Computed values

Compound  Symmetry  System  Functional  Remark  Result  observed
D03-ordered Fe₃Al  -  (001) biaxial strain, ε = +1%  HSE12s  doubtful: the cells may be in different spin or electronic states, so their differences needn't come from the stated change  mean density of states in a window of roughly ±0.2 eV centred on EF 0.449 states/eV per atom; near-EF spin polarization -51.53 %; maximum site-projected spin moment 3.275 μ_B; strain energy Es -28.10 meV per atom; half-trace of the in-plane stress tensor (compression negative) -10.99 GPa  unstrained Fe3Al (D03, Fm-3m): ordered moment = 1.46 μB (for Fe, 298 K, A site, neutron diffraction)
Heusler TiCo₂Ga  -  (001) biaxial strain, ε = +4.5%  hybrid DFT (HSE06)  doubtful  mean density of states in a window of roughly ±0.2 eV centred on EF 0.463 states/eV per atom; near-EF spin polarization -14.06 %; maximum site-projected spin moment 1.450 μ_B  -
RaSrBr₄  R-3m  -  DFT (PBEsol)  -  electron band mass 0.30 m_0  -
pyrite-type MgO₂  -  (001) biaxial strain, ε = -4.5%  LAK  -  cell volume per atom 8.9 A^3/atom  -
Ti₃Mn₂Fe  P4/mmm  (001) biaxial strain, ε = +1.5%  PET-OMat-S (machine-learned potential)  -  softest optical mode frequency at q = 0 (negative if unstable) 102.7 1/cm  -
Pt4GaSi  P4/mmm  -  DFT (r2SCAN)  -  bulk resistivity at room temperature 3.0 uOhm cm  -
Ba2OPo  P4/nmm  -  DFT (PBEsol)  -  Debye temperature (elastic) 167.7 K  -
1T-TiS2  P-3m1  -  r2SCAN+D3(BJ)  -  unit cell dimension a 3.403 angstrom; lattice parameter c 5.698 angstrom; crystallographic density Dx 3.254 g/cc; mean nearest-neighbour distance 2.415 angstrom; shortest S–neighbor distance in the first coordination shell 2.415 angstrom; longest S–neighbour distance in the first coordination sphere 2.415 angstrom  a = 3.407, c = 5.695 Å (C6 (CdI2 type), 298 K, near-stoichiometric, slightly Ti-rich), density = 3.22 g/cm³ (approximate)
Ba₂Zn₃Sn  Pmm2  -  PET-OMat-S (machine-learned potential)  -  softest optical mode frequency at q = 0 (negative if unstable) 49.41 1/cm  -
Pt2Ge  P63/mmc  -  HSE12+SOC  -  softest optical mode frequency at q = 0 (negative if unstable) -119.7 1/cm  -
CrF₆  R-3  pressure: 1 GPa  rVV10  without LO-TO splitting  highest optical phonon frequency at Γ 675 1/cm  -
Ni₂As  P4/nmm  -  hybrid DFT (HSE06)  -  mean density of states in a window of roughly ±0.2 eV centred on EF 0.577 states/eV per atom  -
Co₅Al₃  Im-3m  -  DFT (r2SCAN)  -  magnetization M 0.75 Bohr magnetons per atom  -
hexagonal diamond Si  P63/mmc  +2% biaxial strain in the (11-20) plane  hybrid DFT (HSE06)  -  softest optical mode frequency at q = 0 (negative if unstable) 115.5 1/cm  -
CaInAlCl4F2  C2  -  optPBE-vdW  -  enthalpy of mixing ΔH_mix from the P312 end members CaInAlF₆ and CaInAlCl₆ -15.30 meV per atom  -
RaNiBr₆  R-3m  -  hybrid DFT (HSE06)  doubtful  computed minimum direct band gap 0.720 eV  -
Al₃Zr  P4/mmm  with the lattice vectors of Mg₃Zr  DFT (PBEsol)  -  mean density of states in a window of roughly ±0.2 eV centred on EF 0.802 states/eV per atom; average band velocity magnitude at EF 4.186 10⁵ m/s  -
RuPt  Pmma  with the lattice vectors of RuRh  DFT (r2SCAN)  -  mean density of states in a window of roughly ±0.2 eV centred on EF 1.357 states/eV per atom; average band velocity magnitude at EF 3.417 10⁵ m/s; unscreened plasma energy averaged over polarisation directions 6.538 eV; direction-averaged ρλ 5.349 10⁻¹⁶ Ω m²  -
Ca2LaNbO6  R3  -  r2SCAN+rVV10  -  formation enthalpy -3.35 eV/atom  -
AuI  Cmme  -  rVV10  -  softest optical mode frequency at q = 0 (negative if unstable) 29.37 1/cm  -
ScZn₃GaS₆  R3m  -  DFT (r2SCAN)  -  cell volume per atom 20.3 A^3/atom  -
Al₄AsSbBi₂  P2/m  pressure: 0.5 GPa  DFT (r2SCAN)  -  mean density of states in a window of roughly ±0.2 eV centred on EF 0.422 states/eV per atom  -
PbLaNaSeTe₂  Cmcm  -  DFT (r2SCAN)  -  crystallographic density Dx 6.127 g/cc; mean nearest-neighbour distance 2.953 angstrom; unit cell dimension a 4.663 angstrom; b 14.53 angstrom; lattice parameter c 11.26 angstrom; average of the 4 shortest interatomic distances from the Na site 2.851 angstrom  -
Ti₂Nb₂N₃  I4/mmm  -  PET-OMat-S (machine-learned potential)  without LO-TO splitting  highest optical phonon frequency at Γ 629 1/cm  -